DFT results

At the r²SCAN level, ScV₃O₉ (P2₁/m) shows a lattice thermal conductivity along a at 300 K by the Boltzmann equation in r2SCAN of 3.75 W/(m K), a lattice thermal conductivity along b at 300 K by the Boltzmann equation in r2SCAN of 4.43 W/(m K), a lattice thermal conductivity along c at 300 K by the Boltzmann equation in r2SCAN of 4.05 W/(m K), a free path beyond which half of the heat is carried at 300 K by the Boltzmann equation in r2SCAN of 25.6 nm, a mean lattice thermal conductivity with one isotope of each element at 300 K by the Boltzmann equation in r2SCAN of 4.04 W/(m K) and a share of the heat-carrying phonons' scattering that is by four-phonon collisions at 300 K by the Boltzmann equation in r2SCAN of 7.8 %.

At the r²SCAN level, Cd2PI (I-42d) shows a lattice thermal conductivity along a at 300 K by the Boltzmann equation in r2SCAN of 0.66 W/(m K), a lattice thermal conductivity along b at 300 K by the Boltzmann equation in r2SCAN of 0.66 W/(m K), a lattice thermal conductivity along c at 300 K by the Boltzmann equation in r2SCAN of 0.75 W/(m K), a free path beyond which half of the heat is carried at 300 K by the Boltzmann equation in r2SCAN of 11.7 nm, a mean lattice thermal conductivity with one isotope of each element at 300 K by the Boltzmann equation in r2SCAN of 0.69 W/(m K) and a share of the heat-carrying phonons' scattering that is by four-phonon collisions at 300 K by the Boltzmann equation in r2SCAN of 27.7 %.